Computed values

At the PBEsol level, Ni3Co (P63/mmc) (+2.4% biaxial strain in the (0001) plane, other dimensions held) shows a mean distance to the nearest neighbour of 2.466 Å, a shortest distance from Ni to its first shell of neighbours of 2.466 Å and a longest distance from Ni to its first shell of neighbours of 2.520 Å.
According to r2SCAN, Ba4ZrTaRu2O12 (R-3m) (-1% biaxial strain in the (0001) plane) has a lattice constant a of 5.822 Å, a lattice constant c of 28.89 Å, a density of 7.143 g/cm³, a mean distance to the nearest neighbour of 2.168 Å, a shortest distance from Ta to its first shell of neighbours of 2.008 Å and a longest distance from Ta to its first shell of neighbours of 2.008 Å.
According to PET-OMat-S (machine-learned potential), Ga<sub>7</sub>N<sub>2</sub>P<sub>5</sub> (I-4m2) (+0.75% axial strain in the [001] direction) has a volume of 18.0 Å³/atom.
According to CHGNet 0.3.0 (machine-learned potential), CSi<sub>7</sub> (I-42m) (remark: without LO-TO splitting) has a highest zone-center phonon frequency of 553 cm-1.
According to LDA+SOC, GaMg<sub>2</sub>N (R-3m) has a density of states within about 0.2 eV of the Fermi level of 0.267 states/eV per atom and a mean Fermi velocity of 5.858 10⁵ m/s.
According to PET-MAD-S 1.6 (machine-learned potential), Cu<sub>3</sub>PtRuTa (Cm) (33% unlike-species pairs, Cm ordering) has a formation energy of -0.07 eV/atom.
At the r2SCAN level, Fr2NiF6 (Fm-3m) (-0.75% biaxial strain in the (001) plane) shows a hole mass (harmonic mean over directions) of 2.791 m_e.
According to PET-OMat-S (machine-learned potential), GaPt<sub>4</sub>Sc<sub>5</sub> (P4/mmm) has a lowest optical phonon at the zone centre (negative if imaginary) of 41.53 cm⁻¹.